HSE06 run on orthorhombic Zn6AgPt5(010) (space group Cmmm), film 6.0 angstroms in thickness (remark: doubtful) finished: work function = 4.65 eV
LDA run on orthorhombic Zn3Y(001) (space group Pnma), film 14.9 angstroms in thickness finished: work function = 3.46 eV